Computed values

Br2Cs7H2Sb [Imm2] / r²SCAN+rVV10 / conduction-band density-of-states effective mass: 0.44 m_e / effective conduction band density of states (300 K): 7.3e+18 per cm³ / energy of the next conduction band above the lowest one: 0.54 eV / valence-band hole effective mass: 1.6 m_e / hole DOS mass m_dh: 2.3 m_e / effective valence band density of states (300 K): 8.8e+19 per cm³
NaPtRhO4 [Imma] / r²SCAN / conduction-band density-of-states effective mass: 3.4 m_e / effective conduction band density of states (300 K): 1.6e+20 per cm³ / energy of the next conduction band above the lowest one: 0.00 eV / valence-band hole effective mass: 7.4 m_e / hole DOS mass m_dh: 17 m_e / effective valence band density of states (300 K): 1.7e+21 per cm³
cesium aluminum hydride (CsAlH) [R-3m] / r²SCAN+rVV10 / conduction-band density-of-states effective mass: 0.079 m_e / effective conduction band density of states (300 K): 5.5e+17 per cm³ / energy of the next conduction band above the lowest one: 1.80 eV / valence-band hole effective mass: 0.57 m_e / hole DOS mass m_dh: 1.8 m_e / effective valence band density of states (300 K): 6e+19 per cm³
barium zinc zirconium nitride (BaZnZr2N4) [Cmcm] / r²SCAN / conduction-band density-of-states effective mass: 0.60 m_e / effective conduction band density of states (300 K): 1.2e+19 per cm³ / energy of the next conduction band above the lowest one: 0.32 eV / valence-band hole effective mass: 1.5 m_e / hole DOS mass m_dh: 2.7 m_e / effective valence band density of states (300 K): 1.1e+20 per cm³
thallium strontium neptunium bromide (Tl2SrNpBr8) [P2/m] / r²SCAN+rVV10 / conduction-band density-of-states effective mass: 10 m_e / effective conduction band density of states (300 K): 8e+20 per cm³ / E(next same-spin CB) − E(lowest CB): 0.00 eV / separation between the spin-up and spin-down conduction band minima: 0.64 eV / valence-band hole effective mass: 3.8 m_e / hole DOS mass m_dh: 3.1 m_e
cadmium manganese indium sulfide (CdMnIn4S8) [P-4] / r²SCAN+rVV10 / conduction-band density-of-states effective mass: 0.25 m_e / effective conduction band density of states (300 K): 3.1e+18 per cm³ / E(next same-spin CB) − E(lowest CB): 0.81 eV / valence-band hole effective mass: 4.2 m_e / hole DOS mass m_dh: 6.0 m_e / effective valence band density of states (300 K): 3.7e+20 per cm³
KO8P2Pu [C2/m] / r²SCAN / conduction-band density-of-states effective mass: 20 m_e / effective conduction band density of states (300 K): 2.2e+21 per cm³ / E(next same-spin CB) − E(lowest CB): 0.18 eV / separation between the spin-up and spin-down conduction band minima: 0.58 eV / valence-band hole effective mass: 3.5 m_e / hole DOS mass m_dh: 3.7 m_e
GdNbO4 [C2/c] / r²SCAN / conduction-band density-of-states effective mass: 3.6 m_e / effective conduction band density of states (300 K): 1.7e+20 per cm³ / E(next same-spin CB) − E(lowest CB): 0.02 eV / valence-band hole effective mass: 2.2 m_e / hole DOS mass m_dh: 2.7 m_e / effective valence band density of states (300 K): 1.1e+20 per cm³
manganese gallium iridium oxide (MnGaIrO6) [C2/c] / r²SCAN+U / conduction-band density-of-states effective mass: 1.5 m_e / effective conduction band density of states (300 K): 4.6e+19 per cm³ / E(next same-spin CB) − E(lowest CB): 0.26 eV / valence-band hole effective mass: 1.6 m_e / hole DOS mass m_dh: 1.5 m_e / effective valence band density of states (300 K): 4.7e+19 per cm³
K2Hg3Si2S8 [C2] / r²SCAN+rVV10 / conduction-band density-of-states effective mass: 0.50 m_e / effective conduction band density of states (300 K): 8.9e+18 per cm³ / energy of the next conduction band above the lowest one: 0.58 eV / valence-band hole effective mass: 0.81 m_e / hole DOS mass m_dh: 0.81 m_e / effective valence band density of states (300 K): 1.8e+19 per cm³
rubidium lithium beryllium fluoride (RbLiBeF4) [P63] / r²SCAN / conduction-band density-of-states effective mass: 0.61 m_e / effective conduction band density of states (300 K): 1.2e+19 per cm³ / energy of the next conduction band above the lowest one: 1.33 eV / valence-band hole effective mass: 13 m_e / hole DOS mass m_dh: 25 m_e / effective valence band density of states (300 K): 3.1e+21 per cm³
C9H5Cl2NO [P2/c] / r²SCAN+rVV10 / conduction-band density-of-states effective mass: 4.6 m_e / effective conduction band density of states (300 K): 2.5e+20 per cm³ / energy of the next conduction band above the lowest one: 0.00 eV / valence-band hole effective mass: 6.5 m_e / hole DOS mass m_dh: 6.1 m_e / effective valence band density of states (300 K): 3.8e+20 per cm³